DFT results

According to SOGGA, tetragonal Ga2IrPdSr (#119) has a formation energy of -0.59 eV per atom.
According to PET-OMat-S (machine-learned potential), monoclinic Cu2NiSn4 (#12) (+1% [001] uniaxial strain) has a volume of 19.5 Å³ per atom.
Measurements on AgInO2 (R-3m) find a band gap of 1.92 eV (α, delafossite). According to QSGW, delafossite silver indium oxide (#166) has a computed band gap of 2.62 eV.
According to GGA-PBEsol, Sc2InAlN4 (Pm) (+1% uniaxial strain along [010]) (remark: without LO-TO splitting) has a highest zone-center phonon of 664 cm⁻¹.